{"formula": "AlH3", "sg": "Pnnm", "case": "(010) surface, 11.1 Å film", "xc": "PBE", "conduction band minimum below the vacuum level [eV]": 3.40}
{"formula": "Be2IP", "sg": "R3m", "case": "2D form, 1L", "xc": "PBEsol+SOC", "remark": "doubtful", "conduction band minimum below the vacuum level [eV]": 3.81}
{"formula": "lead tin sulfide (Pb3Sn2S5)", "sg": "C2/m", "case": "(010) surface plane, film 11.7 angstroms in thickness", "xc": "optB86b-vdW", "conduction band minimum below the vacuum level [eV]": 3.30}
{"formula": "cesium titanium chloride (Cs2TiCl6)", "sg": "Fm-3m", "case": "(111) surface plane, film 5.9 angstroms in thickness", "xc": "PBE", "conduction band minimum below the vacuum level [eV]": 4.24}
{"formula": "(11-20)-oriented CGeSi2 surface", "sg": "P6_3mc", "case": "film 3.4 angstroms in thickness", "xc": "optB88-vdW", "conduction band minimum below the vacuum level [eV]": 4.38}
{"formula": "tin silicide (SnSi2)", "sg": "Imm2", "case": "(010) surface plane, 12.4 Å film with H-terminated surfaces", "xc": "WC", "conduction band minimum below the vacuum level [eV]": 3.85}
{"formula": "indium aluminum nitride (InAl2N3)", "sg": "P3m1", "case": "(11-20) surface plane, film 4.9 angstroms in thickness", "xc": "HSE06@PBE", "conduction band minimum below the vacuum level [eV]": 4.07}
{"formula": "KAgTe", "sg": "P4/nmm", "case": "(100) surface, 11.8 Å film", "xc": "PBEsol", "conduction band minimum below the vacuum level [eV]": 2.77}